Computed values

Cd4HgSe5 (space group R3m, No. 160); r2SCAN; unit-cell parameter a 4.350 Å; lattice parameter c 53.20 Å; density ρ 5.971 g/cm³; average nearest-neighbour interatomic distance 2.660 Å; shortest interatomic distance d_min 2.658 Å
KCrSeTe (space group R3m, No. 160); r²SCAN+rVV10; direction-averaged hole mass m_h (harmonic mean) 0.440 m_e; largest single-site spin moment (m_max) 3.239 μB
MoPt6Pd (space group P4/mmm, No. 123), Ga atom occupying a Pt lattice site (Ga_{Pt}) (next to 4 Pd and 8 Pt), 1-in-24 replacement; vdW-DF3-opt1; ΔE_sub -1.1 eV
InGaAlP3 (space group Cmc21), (110) surface, 7.7 Å film; HSE06; calculated E_g (direct) 2.733 eV